DFT results

| crystal | case | functional | remark | distance from the Cu atom to its nearest neighbour, S (charge -1) [Å] | displacement of the Cu atom from the lattice site (charge -1) [Å] |
|---|---|---|---|---|---|
| CdI2-type HfS2 | Cu_Hf center | r2SCAN+rVV10 | this charge state isn't settled | 2.46 | 0.00 |